Calculated properties

r²SCAN+rVV10 run on free-standing rutile (P42/mnm) SnO2(110) slab with 6 cation layers, 2×1 lateral cell (43 Å²), no adsorbates, 1 substitutional Ge at Sn sites, dopants in cation layer 1 from the surface (remark: not checked against measurements) finished: solution energy (taking up rutile GeO2 and giving off rutile SnO2) = 0.416 eV per Ge, dopant-induced shift in the vacuum-level step ΔE_vac (dopant side minus far side) = 0.22 eV
r²SCAN on r²SCAN+rVV10 geometries run on freestanding ZrO2 membrane with (001) faces and 6 cation layers, derived from the antipolar orthorhombic Pbca polymorph, clean film indexed on a 10.1 × 5.3 × 5.1 Å cell, 1 Ge_Zr per 53 Å² surface supercell, dopants just beneath the outermost cation layer (remark: not checked against measurements) finished: energy to incorporate germanium from rutile-structured GeO2 while expelling monoclinic ZrO2 = 0.323 eV per Ge, dopant-induced shift in the vacuum-level step ΔE_vac (dopant side minus far side) = 0.97 eV